1. Si₂Cl₆ adsorbed on silicon-terminated CoSi₂(111) with a precoverage of 2.7 ethylcyclopentadienyl per nm², cell cross-section 1.49 nm^2: rev-vdW-DF2 r(Cl–Si) within the adsorbate 2.05 Å, d_Si–Si of the adsorbed species 2.35 Å